gaseous Al(OH2)⁺, singlet, cation of: aquaaluminium by ωB97X-D3(BJ) -> zero-point vibrational energy (ZPVE) 0.643 eV
gaseous W(CO)5⁻, doublet, anion of: pentacarbonyltungsten by ωB97X-D3(BJ) -> zero-point vibrational energy (ZPVE) 1.097 eV
gaseous Sn(OMe)4⁺, doublet, cation of: tetramethoxotin by ωB97X-D3(BJ) -> zero-point vibrational energy (ZPVE) 4.478 eV
gaseous InMe(NMe3)⁺, doublet, cation of: methyl(trimethylamine)indium by ωB97X-D3(BJ) -> zero-point vibrational energy (ZPVE) 4.315 eV
gaseous C(OH)⁺, singlet, cation of: hydroxocarbon by ωB97X-D3(BJ) -> zero-point vibrational energy (ZPVE) 0.359 eV
gaseous HfCl3(NEtMe)⁻, doublet, anion of: trichloro(ethylmethylamido)hafnium by ωB97X-D3(BJ) -> zero-point vibrational energy (ZPVE) 3.066 eV
gaseous Ni(NMe2)⁻, triplet, anion of: (dimethylamido)nickel by ωB97X-D3(BJ) (remark: a ground state's spin is unsure) -> zero-point vibrational energy (ZPVE) 2.167 eV
gaseous GaH2(NMe3)⁻, singlet, anion of: dihydrido(trimethylamine)gallium by ωB97X-D3(BJ) -> zero-point vibrational energy (ZPVE) 3.613 eV
gaseous CoCl2(NCMe)⁺, quintet, cation of: (acetonitrile)dichlorocobalt by ωB97X-D3(BJ) -> zero-point vibrational energy (ZPVE) 1.361 eV
gaseous SiMeCl2⁺, singlet, cation of: dichloro(methyl)silicon by ωB97X-D3(BJ) -> zero-point vibrational energy (ZPVE) 1.107 eV, lowest harmonic frequency 20 cm^-1, highest harmonic vibrational frequency 3178 cm^-1
gaseous Ni(PF3)2, name: bis(trifluorophosphine)nickel by ωB97X-D3(BJ) -> zero-point vibrational energy (ZPVE) 0.570 eV
gaseous CoCl2(SMe2)⁻, triplet, anion of: dichloro(dimethyl sulfide)cobalt by ωB97X-D3(BJ) -> zero-point vibrational energy (ZPVE) 2.160 eV
gaseous Re(NH2)⁺, sextet, cation of: amidorhenium by ωB97X-D3(BJ) -> zero-point vibrational energy (ZPVE) 0.649 eV
gaseous BCl2Br⁻, doublet, anion of: bromodichloroborane by ωB97X-D3(BJ) -> zero-point vibrational energy (ZPVE) 0.156 eV
gaseous Hf(NMe2)(OH)2⁻, singlet, anion of: (dimethylamido)dihydroxohafnium by ωB97X-D3(BJ) -> zero-point vibrational energy (ZPVE) 2.832 eV
gaseous Si(SH)2⁺, doublet, cation of: bis(sulfanyl)silicon by ωB97X-D3(BJ) -> zero-point vibrational energy (ZPVE) 0.544 eV, lowest harmonic frequency 128 cm^-1, highest harmonic vibrational frequency 2704 cm^-1
gaseous SiH2⁺, doublet, cation of: silylene by ωB97X-D3(BJ) -> zero-point vibrational energy (ZPVE) 0.334 eV
gaseous As(NCO)3, name: tris(isocyanato)arsine by ωB97X-D3(BJ) -> zero-point vibrational energy (ZPVE) 1.121 eV
gaseous B(SH)2⁻, singlet, anion of: bis(sulfanyl)boron by ωB97X-D3(BJ) -> zero-point vibrational energy (ZPVE) 0.564 eV, lowest harmonic frequency 279 cm^-1, highest harmonic vibrational frequency 2368 cm^-1
gaseous Ge(OH)(OiPr)⁺, doublet, cation of: hydroxo(isopropoxo)germanium by ωB97X-D3(BJ) -> zero-point vibrational energy (ZPVE) 3.036 eV
gaseous SiCl3I, name: trichloroiodosilane by ωB97X-D3(BJ) -> zero-point vibrational energy (ZPVE) 0.183 eV, lowest harmonic frequency 118 cm^-1, highest harmonic vibrational frequency 625 cm^-1
gaseous ZrClBr2⁻, triplet, anion of: dibromochlorozirconium by ωB97X-D3(BJ) (remark: a ground state's spin is unsure) -> zero-point vibrational energy (ZPVE) 0.057 eV
gaseous Cr(PF3)⁺, sextet, cation of: (trifluorophosphine)chromium by ωB97X-D3(BJ) -> zero-point vibrational energy (ZPVE) 0.280 eV, lowest harmonic frequency 117 cm^-1, highest harmonic vibrational frequency 985 cm^-1
gaseous SO3, name: sulfur trioxide by ωB97X-D3(BJ) -> zero-point vibrational energy (ZPVE) 0.349 eV
gaseous SiHFBr2⁺, doublet, cation of: dibromofluorosilane by ωB97X-D3(BJ) -> zero-point vibrational energy (ZPVE) 0.385 eV, lowest harmonic frequency 151 cm^-1, highest harmonic vibrational frequency 2391 cm^-1
gaseous InCl2(StBu)⁻, doublet, anion of: (tert-butanethiolato)dichloroindium by ωB97X-D3(BJ) -> zero-point vibrational energy (ZPVE) 3.428 eV
gaseous Bi(NH2), name: amidobismuth by ωB97X-D3(BJ) -> zero-point vibrational energy (ZPVE) 0.657 eV
gaseous Nb(NtBu)Br3⁺, doublet, cation of: tribromo(tert-butylimido)niobium by ωB97X-D3(BJ) -> zero-point vibrational energy (ZPVE) 3.505 eV
gaseous BH(NH3), name: amminehydridoboron by ωB97X-D3(BJ) (remark: a ground state's spin is unsure) -> zero-point vibrational energy (ZPVE) 1.280 eV, lowest harmonic frequency 119 cm^-1, highest harmonic vibrational frequency 3598 cm^-1
gaseous MoCl4(NCMe)2⁺, doublet, cation of: bis(acetonitrile)tetrachloromolybdenum by ωB97X-D3(BJ) -> zero-point vibrational energy (ZPVE) 2.753 eV
gaseous SeO(OH)⁻, singlet, anion of: hydroxooxoselenium by ωB97X-D3(BJ) -> zero-point vibrational energy (ZPVE) 0.425 eV
gaseous InMe(NHtBu)⁻, singlet, anion of: (tert-butylamido)(methyl)indium by ωB97X-D3(BJ) -> zero-point vibrational energy (ZPVE) 4.629 eV